- NiPtGe2 in Pmc2_1, -1.2% biaxial strain in the (001) plane: PET-MAD-S 1.6 (machine-learned potential) volume per atom 14.7 Å3/atom
- Ti2Zr3Si3 in P6_3/mcm: RPBE heat of formation -0.85 eV per atom
- AgFe4Mn3O12 in C2/m: PBE+U highest spin moment of any atom 4.260 Bohr magnetons
- Cu in Fm-3m, at 10 GPa: PBEsol D(E) averaged from about 0.2 eV below to about 0.2 eV above EF 0.286 states/eV per atom, mean Fermi velocity ⟨vF⟩ 11.14 10⁵ m/s, melting point 1749 K [lab value: Cu (ccp, Fm-3m) at ambient pressure: melting point 1083 °C]